{"formula": "Fr2RbBiH5F", "sg": "I4mm, tetragonal", "xc": "N12", "remark": "doubtful: the cell and its end members may not have kept one structure", "mixing enthalpy with respect to Fm-3m Fr2RbBiF6 and Fm-3m Fr2RbBiH6 [meV/atom]": -14.07}